crystal & symmetry & case & theory & remark & result & measured \\
\hline
In$_6$S$_7$ & P2$_1$/m, No. 11 & - & derived from AMSET without the carriers' screening of phonons (r2SCAN's bands fitted to HSE06's, with spin-orbit coupling), and from the phonons' Boltzmann equation (r2SCAN) & - & figure of merit zT at 600 K and optimal electron doping, with κ$_l$ scaled from its 300 K value 0.48 & - \\
BiScS$_3$ & P2$_1$/m, No. 11 & - & r2SCAN & - & average volume per atom 24.9 Å3/atom & - \\
Os$_2$TiAl (3 1 1) surface & Fm-3m, No. 225 & - & PBEsol & - & surface formation energy 3.11 J m-2 & - \\
CsLiBe2I4Cl2 & P1 & - & r2SCAN+rVV10 & - & magnetization M 0.00 μ_B/atom & - \\
Rb4BeP2 & R-3m & - & an NMR calculation (GIPAW in r2SCAN-L) & - & largest ³¹P magnetic shielding span (σ$_{33}$ − σ$_{11}$) 146 ppm & - \\
Hg$_2$SeS & Pna2$_1$, No. 33 & - & r2SCAN & - & E$_{form}$ -0.22 eV/atom & - \\
Li$_7$I$_8$ & Cm, No. 8 & - & r2SCAN+D4 & without LO-TO splitting & ω$_{max}$(Γ) 406 cm-1 & - \\
CrTiSbO6 & P2/c & - & PBEsol+U & - & electronic contribution to the dielectric constant 6.68; lowest zone-center optical phonon frequency 106 cm-1; highest Γ-point phonon frequency including LO–TO splitting 755 cm-1; zero-frequency birefringence 1.87; lowest polar phonon frequency 153 cm-1 & - \\
Cu$_{14}$ZnSi$_4$ & I-42d, No. 122 & - & r2SCAN & - & E$_{form}$ -0.07 eV/atom & - \\
Zr$_3$TiPt$_2$N (2 1 1) surface & Fd-3m, No. 227 & - & r2SCAN & - & surface formation energy 2.25 J m-2 & - \\
MgSi$_2$B$_2$ & P-3m1, No. 164 & - & r2SCAN+rVV10 & - & average volume per atom 12.0 Å3/atom & - \\
Li$_2$Ti$_3$Pd$_2$AuIn$_2$Al & I-4m2, No. 119 & - & r2SCAN & - & average volume per atom 16.6 Å3/atom & - \\
Ta$_5$Nb$_4$Ni$_{28}$ (2 0 3) surface & C2/m, No. 12 & no spin & r2SCAN & - & work function Φ 4.21 eV & - \\
andalusite (Al$_2$SiO$_5$) & - & - & r2SCAN & - & calculated band gap 5.67 eV & band gap 9.2 eV (andalusite, 300 K, normal-incidence specular reflectance) \\
Ba4RuH10 & Cmmm & - & r2SCAN & - & shear modulus G 19 GPa; Young's modulus 48 GPa & - \\
HgAl$_2$Ge$_2$O$_6$ & P-31m, No. 162 & - & HSE06, of the electrons alone, at long wavelengths & - & birefringence 0.404; refractive index 1.828 & - \\